Calculated properties

Calculations on Tl9SmTe6(301) surface (I4/m) with r²SCAN+rVV10 (remark: perhaps lowered by a distortion) yield a surface energy σ of 0.38 J m-2.